{"compound": "Mn at the Σ3 (111)[1-10] STGB of Mo (bcc)", "system": "1.45 solute atoms per nm²", "method": "RPBE", "remark": "the same calculation in r2SCAN missed its lab check", "segregation energy at the most stable site, relative to the most stable site in bulk Mo (negative = bound) [eV]": -0.83}
{"compound": "gas-phase reaction ZnCpMe → ZnMe + Cp", "method": "ωB97M-V//PBE0-D3(BJ)", "remark": "not checked against measurements; unsure, as CCSD(T) disagrees", "BDE_298 [kJ mol⁻¹]": 303.6, "reaction Gibbs energy, ΔrG, at T = 298 K and p = 1 bar [kJ mol⁻¹]": 248, "reaction Gibbs energy, ΔrG, at T = 500 K and p = 1 bar [kJ mol⁻¹]": 209, "reaction Gibbs energy, ΔrG, at T = 700 K and p = 1 bar [kJ mol⁻¹]": 170}
{"compound": "rhombohedral Mo6LaS8", "space_group": "R-3", "system": "r2SCAN structure", "method": "r2SCAN + SOC", "average Fermi velocity [×10⁵ m/s]": 1.61}
{"compound": "the gas-phase reaction BF3 → BF2 + F", "method": "r2SCAN-D4//PBE0-D3(BJ)", "remark": "not checked against measurements", "enthalpy change for the reaction at 298 K [kJ mol⁻¹]": 692.6}
{"compound": "RhCl(CO) + N2H4 → Rh(NH2)2Cl(CO) (gas phase, oxidative addition)", "method": "r2SCAN-D4//ωB97X-D3(BJ)", "remark": "the same calculation in ωB97M-V missed its lab check on activation energies; spin-contaminated; a far lower saddle may exist", "ΔH‡(298 K) relative to separated reactants on the singlet surface [kJ mol⁻¹]": 11.0}
{"compound": "W(110) + 5.3 Cl nm⁻² (terrace)", "system": "etch step *WCl4 + *Cl → WCl5(g) (the W is an adatom, and takes Cl from the terrace), 1.13 nm² cell", "method": "transition-state theory on RPBE//r2SCAN+rVV10", "remark": "not checked against measurements; a higher saddle may lie on the way; the products lie above the transition state", "log10 of the first-order rate constant k (s⁻¹) for crossing the barrier at 25 °C": 4.9, "log10 of the first-order rate constant k (s⁻¹) for crossing the barrier at 250 °C": 8.2, "log10 of the first-order rate constant k (s⁻¹) for crossing the barrier at 600 °C": 9.9}
{"compound": "bond scission in HCN* giving CH* + N* on Si-terminated tetragonal MoSi2(112) after adsorption of an additional 16.9 Si atoms nm⁻²", "system": "1.24 nm² cell", "method": "harmonic transition-state theory on rev-vdW-DF2", "remark": "this method missed its lab check on clean surfaces' barriers; the surface itself rearranges; the layer rearranges into a lower form than its reference; the layer has a lower arrangement that the search missed; the barrier may be too high, as the path starts above the reactants' lowest state; counts from the reactant's rearranged layer; the top may be too high, as its layer is in a higher form than the reactant's", "lg(k_fwd/s⁻¹) at 200 °C": 0.2, "lg(k_fwd/s⁻¹) at 300 °C": 2.4, "lg(k_fwd/s⁻¹) at 400 °C": 4.0, "base-10 logarithm of the per-site reverse rate constant in s⁻¹ at 300 °C and unit coverages": -0.9}
{"compound": "amorphous In-Ga-Zn oxide (In:Ga:Zn = 4:2:3)", "system": "O atom (bonded to 3 In and 1 Zn at 2.00 to 2.32 Å), defect-free, quenched sample 5", "method": "r2SCAN", "remark": "such values missed their lab check; a learned potential made the glass", "C_Q(¹⁷O) [MHz]": 3.11, "quadrupolar asymmetry parameter ηQ": 0.25}
{"compound": "cubic Ir", "space_group": "Fm-3m", "system": "Mo solute atom at an Ir lattice site, coherent TB on (111),", "method": "PBEsol on r2SCAN geometries", "remark": "not checked against measurements; the reference site may not be converged", "ΔE_seg (site adjacent to the fault plane, nearest position, negative = segregation favored) [eV]": -0.115, "E_seg at the most stable site near the fault, negative for binding [eV]": -0.119}
{"compound": "an extra N atom in amorphous W2N", "system": "mean over cells, without zero-point energy", "method": "r2SCAN", "remark": "not checked against measurements; the glass itself settled at a site, which makes this unsure; a learned potential made the glass", "absorption energy per atom at the most stable site relative to N2 gas [eV]": -1.40}
{"compound": "CH3NH2 on the (10-11) surface of ruthenium", "method": "detailed balance with unit sticking on r2SCAN+rVV10//rev-vdW-DF2", "remark": "the same calculation in rev-vdW-DF2 missed its lab check on binding energies", "log10 of the rate constant for desorption in s⁻¹ at 200 °C": 0.7, "log10 of the rate constant for desorption in s⁻¹ at 300 °C": 3.3, "log10 of the rate constant for desorption in s⁻¹ at 400 °C": 5.2}
{"compound": "the intermediate in the aqueous oxidation of the Si-Si bond of SiF3-Si(SiH3)3 (a cluster model of silicon) by HO2⁻", "system": "3 further explicit waters, etchant at 1 mol/L, multistep oxidation; at this point: adduct", "method": "B3LYP-D4/C-PCM", "Si-Si bond distance (bond to the leaving group) [Å]": 2.367, "d(Si–O) of the new bond [Å]": 1.767, "angle of the new bond relative to the bond to the leaving group [°]": 85}